formula & case & method & result \\
\hline
TaF$_{2}$(OH)$_{4}$⁻ (aq) & singlet with an octahedral ligand arrangement & B3LYP-D4/C-PCM with 12 explicit outer waters & ⟨d(Ta–F)⟩ 1.974 Å; ⟨r(Ta–O$_{OH}$)⟩ 1.984 Å; number of hydrogen bonds donated to outer-sphere water molecules 3; number of solute–outer water hydrogen bonds with the solute as acceptor 6 \\
aqueous species TaOF$_{2}$(OH)$_{3}$²⁻ & singlet with an octahedral ligand arrangement & B3LYP-D4/C-PCM with 12 explicit outer waters & ⟨d(Ta–F)⟩ 2.051 Å; d$_{avg}$(Ta=O) 1.830 Å; ⟨r(Ta–O$_{OH}$)⟩ 2.015 Å; number of hydrogen bonds donated to outer-sphere water molecules 3; number of solute–outer water hydrogen bonds with the solute as acceptor 8 \\